First-principles data

orthorhombic CaO2 (calcium dioxide) (Pna21) (-3% biaxial strain in the (001) plane, other dimensions held) was studied in DFT-r2SCAN, where its calculated smallest direct gap equals 4.334 eV.

Within DFT-PBEsol, rhombohedral CdCN2 (cadmium carbodiimide) (R-3m) is found to have a lowest optical phonon at the zone centre (negative if imaginary) of 193.9 cm⁻¹ and a lattice thermal conductivity across the c axis at 300 K of 5.701 W/(m K).